compound & space group & system & method & remark & result \\
\hline
amorphous In-Ga-O with In:Ga = 1:5 & - & Ga atom (bonded to 4 O; to 5 O without the defect; 2.19 Å from the defect) at an O vacancy with one H 4.1 Å away (charge +1; as H on metal; the missing O was bonded to 3 Ga; the metals nearest to the vacant site are Ga at 2.2 Å, Ga at 2.6 Å, Ga at 2.9 Å, Ga at 3.1 Å and Ga at 3.1 Å) & r²SCAN & not checked against measurements; a learned potential made the glass; without the cell's charged background, about 0.2 eV higher per unit of positive charge; with the core hole its sign may differ & Ga 1s binding energy shift without final-state effects, relative to the Ga average in the defect-free film 0.76 eV; initial-state ΔBE(Ga 1s) vs. the same atom without the defect 0.34 eV \\
Ru(0001) slab with H adatoms in threefold fcc sites at full monolayer coverage & - & C atom (in a molecule with no bond to the surface; bonded to 3 C) of intact adsorbed benzaldehyde, 0.99 nm⁻² coverage & r2SCAN ΔSCF on r2SCAN+rVV10 geometries & not checked against measurements & initial-state part of the C 1s shift (relative to C bonded to 3 C in gaseous benzaldehyde, after adding the adsorbate-free surface's work function) 0.31 eV \\
HZO & Pc, No. 7 & ($\mathrm{C_{O}}$ + $\mathrm{W_{Hf}}$) complex, polar orthorhombic phase, Hf and Zr in alternate (001) planes, charge +1, spin 1/2, on the O site with 2 Hf and 1 Zr at a mean 2.11 Å, about C1 symmetry, nucleus: Zr with 6 O at 2.03 to 2.26 Å and 1 C at 2.36 Å, 2.36 Å from the atom with the most spin & DD-PBE0 on HSE06 geometries & hardly checked against measurements for such a metal; this charge is never the stable one; the isotropic part lacks core polarization & ⁹¹Zr anisotropic hyperfine coupling constant b (A∥ = a + 2b) -0.54 MHz \\
h-BN & P63/mmc & Si on B's site next to a vacancy of N, at the measured lattice, charge +2, atom: Si with 3 N at 1.69 to 1.97 Å, part of the defect & HSE06 ΔSCF on r2SCAN geometries & such values missed their lab check; the frozen core may make Si's shifts 10 to 20% too large & Si 2p core-level binding energy shift relative to substitutional Si on the B site in charge state +1 1.18 eV \\
platinum & Fm$\bar{3}$m, No. 225 & substitutional Ni on the Pt site at the 1/2⟨110⟩ 60° dislocation, Burgers vector b = 1/2⟨110⟩, ξ = ⟨110⟩, glide on (111), linear defect density of 1 per 8.3 Å & RPBE on PBEsol geometries & the same calculation in r2SCAN missed its lab check in other metals; relaxed with another moment than this method's & E$_b$ to the dislocation, positive if attractive 0.07 eV \\
amorphous In-Zn-O with In:Zn = 1:5 & - & O atom (neighbours Zn at 2.02 Å (which has 4 O), Zn at 2.03 Å (4 O), In at 2.10 Å (5 O), In at 2.23 Å (5 O)), pristine structure from quench run 4, 1 eV line broadening, absolute energy scale set by the measured peak of ZnO & r2SCAN with half a core hole & such values missed their lab check; a learned potential made the glass & X-ray absorption onset E$_{onset}$ at the O K edge (0.25 Mb criterion) 531.31 eV; O K-edge absorption centroid position in the 528–548 eV window 538.61 eV; O K-edge XAS peak position (1st of 4 peaks) 532.9 eV; O K-edge absorption peak energy (2nd of 4 peaks) 538.6 eV; energy position of peak 3 of 4 in the O K-edge absorption spectrum 542.5 eV; location of the 4th of 4 maxima in the O K-edge absorption cross-section 546.9 eV \\
CH$_3$CH(CH$_3$)OH* → CH$_3$CH(CH$_3$)O* + H* on Mo(110) already carrying 10.7 × 10¹⁴ O adatoms/cm² & - & slab area 1.12 × 10⁻¹⁴ cm² per cell & r2SCAN+rVV10//rev-vdW-DF2 & the same calculation in rev-vdW-DF2 missed its lab check on clean surfaces' barriers; the layer has a lower arrangement that the search missed; any barrier to entering the layer is left out & transition-state energy relative to the gas-phase reactant -0.76 eV \\
aqueous-phase scission of the titanium–oxygen bond in Ti(OH)$_3$-OTi(OH)$_3$ (a molecular model for TiO$_2$) by H$_2$SO$_4$ & - & 3 more waters included explicitly, 1 mol dm⁻³ etchant with its components already associated, metal first takes up the new ligand & LC-ωPBE-D3(BJ)/SMD//B3LYP-D4 & this method missed its lab check; the change with temperature is unreliable; the metal has fewer neighbors than in many solids, so may react far more easily than its film; the metal may hold too few waters; ωB97M-V's barriers on metals are below measured ones; forms with a further bridge, which can be much lower, were left out & log10 of the pseudo-first-order Eyring rate constant per bond in s⁻¹ at 160 °C and 1 mol/L preassociated etchant 7.7 \\